Computed values

A Ga atom (bonded to 4 O at 1.85 to 1.93 Å; 2.4 Å from the defect's centre; 1.2 Å into the amorphous In3GaZn2O8 from the interface) at an O vacancy (charge 0; 0.6 Å into the amorphous In3GaZn2O8 from the interface) in a stack of a-Al2O3/a-In3GaZn2O8 stack was studied in HSE06 (remark: one small model of the interface), where its IAO atomic charge of gallium in the electronic ground state equals 1.03 e.